Crystal; Case; Functional; Remark; Mean bond length ⟨r⟩ of the stretching bonds [Å]
α-cristobalite SiO2(101) with a single-silanol density of 4.9 nm⁻²; "band of the Hf-O stretch of O bonded to C and Hf (mixed with the skeletal bend at O bonded to C and Hf; one mode per cell) at the reacting site after the step O-HfCl3* + glycol → O-HfCl2(OCH2CH2OH)* + HCl (earlier: HfCl4 binds at O-H and loses Cl as HCl), 1.6 nm² supercell"; GGA-PBEsol; "another conformer than in r2SCAN+rVV10; the product may have lower forms"; 1.988